First-principles data

We ran PBE0-D3(BJ) on the gas-phase reaction NbF5(NCMe) → NbF5 + MeCN (NCMe: acetonitrile) and found that its d$_{reactant}$(Nb-N), leaving ligand is 2.326 Å, its total WMBO to the leaving ligand is 0.30, its relaxed force constant of the cleaved bond, before cleavage is 88 N/m, its total Bader charge of the departing ligand in the reactant complex is 0.09 e and its electronic dissociation energy to frozen fragments is 115 kJ/mol.
We ran PBE0-D3(BJ) on the gas-phase reaction Nb(NMe2)5 → Nb(NMe2)4 + NMe2 and found that its d$_{reactant}$(Nb-N), leaving ligand is 2.040 Å, its total WMBO to the leaving ligand is 0.90, its relaxed force constant of the cleaved bond, before cleavage is 243 N/m, its total Bader charge of the departing ligand in the reactant complex is -0.50 e and its electronic dissociation energy to frozen fragments is 320 kJ/mol.